Calculated properties

a mean-field microkinetic model on RPBE//rev-vdW-DF2 (worse than guessing on published processes) predicts that thermal ALD of Rh on Rh(100) from Rh(CH2CHCHCH2)Cp, then O3, then H2 (doses: 10 Pa for 2 s then 100 Pa for 10 s then 100 Pa for 10 s, with 5 s purges) (remark: this model missed its lab check; the precursor already loosens a ligand as it lands; the model has no sink for the precursor's carbon, so any that stays limits growth; saturation is unsure, as dense layers rebuild the surface; etching; that may be false, as this functional puts deposition too far uphill; the outcome rests on a by-product's vapour pressure, which is very unsure; etching may be this functional's error) has a net Rh gain per ALD cycle at a substrate temperature of 400 °C of -1.8 atoms/nm².